DFT results

| compound | space group | case | theory | remark | result |
|---|---|---|---|---|---|
| InGaAl4Sb6 | #8 | - | r2SCAN | - | electron effective mass 0.09 m_e |
| Hf3Ge2 | #127 | Mn_{Ge}, substituted fraction x = 1/12 | HSE06 | doubtful | net spin magnetic moment per cell 3.096 Bohr magnetons |
| lithium thioantimonate | #121 | W_{Sb}, substituted fraction x = 1/8 | r²SCAN+rVV10 | - | substitution energy -0.26 eV |
| Ta3Pt | #223 | - | HSE06 | doubtful: it includes the strain energy of another functional's geometry | E_form -0.51 eV atom⁻¹ |
| silica | #182 | Sb_{Si}, substituted fraction x = 1/12 | PBEsol | - | net spin magnetic moment per cell 1.001 Bohr magnetons; largest on-site spin moment 0.242 Bohr magnetons |
| KIn2ClBr2 | #139 | - | PET-MAD-S 1.6 (machine-learned potential) | - | E_form -1.27 eV atom⁻¹ |
| Hf2Zr4GaSb2 | #38 | - | rSCAN | - | density of states within about 0.4 eV of the Fermi energy 0.394 states/eV per atom |
| Li5PbNb2O8 | P2 | close pair | rVV10 | doubtful: it includes the strain energy of another functional's geometry | E(pair) − E(isolated defects) -1.610 eV |
| orthorhombic strontium hafnate | #62 | In_{Hf}, substituted fraction x = 1/8 | HSE06 | - | substitution energy 9.07 eV |
| WAl12 | #204 | Sn_{Al}, substituted fraction x = 1/24 | HSEsol+SOC | - | density of states within about 0.4 eV of the Fermi energy 0.249 states/eV per atom |
| BaPb7Si4O16 | Pm | - | r2SCAN | - | hole conductivity effective mass (directional harmonic mean) 1.829 m_e |
| K2Hf2BrCl5 | #38 | - | MS-B86bl | doubtful | density of states within about 0.4 eV of the Fermi energy 0.335 states/eV per atom |
| IrNiCu2Al4 | #35 | Ir_{Ni}^×, 32-atom supercell, elemental reference states | PET-OMat-S (machine-learned potential) | - | defect formation energy -1.16 eV |
| MgNi4As2 | #136 | - | r2SCAN | - | density of states within about 0.4 eV of the Fermi energy 0.596 states/eV per atom |
| CsLaTe2 | #194 | Te_{i}^×, 32-atom supercell, elemental reference states | r2SCAN | - | defect formation energy 1.15 eV |
| CrVO4-type aluminum phosphate | - | Vac_{Al}^×, periodic cell with 48 atoms | r2SCAN | - | net spin magnetic moment per cell 2.967 Bohr magnetons; largest on-site spin moment 0.563 Bohr magnetons |
| Hf3Si2(100) surface | #127 | 14.0-Å-thick slab | BEEF-vdW | - | electron work function 4.06 eV |
| LaY5Sb6 | #12 | - | r2SCAN | - | lattice constant a 7.680 Å; length of lattice vector b 13.30 Å; cell parameter along the c axis 7.682 Å; theoretical density 5.898 g/cm^3; ⟨dNN⟩ 3.102 Å; β angle of the conventional unit cell 109.5 deg |
| Sc3NiAu2(10-10) surface | #164 | 12.1-Å-thick slab | HSEsol | - | density of states within about 0.2 eV of the Fermi energy 0.554 states/eV per atom |
| BSi2As | I-42d | (110) surface, 7.2 Å film | HSE06 | doubtful: it includes the strain energy of another functional's geometry | surface energy γ 1.72 J m⁻² |
| La5Sb3Br | #193 | Vac_{Br}^×, 36-atom supercell, elemental reference states | PBEsol | - | defect formation energy 3.32 eV |
| SnSb4Se7 | #164 | Bi_{Sn}, substituted fraction x = 1/4 | HSE06 | - | calculated occupied-unoccupied gap 0.000 eV |
| HfTi4MoN6(100) surface | #12 | 9.1-Å-thick slab | PBEsol | - | surface energy γ 2.68 J m⁻² |
| Ru2CoNiAl4(100) surface | #139 | 4.2-Å-thick slab | HSE06 | - | density of states within about 0.2 eV of the Fermi energy 0.544 states/eV per atom |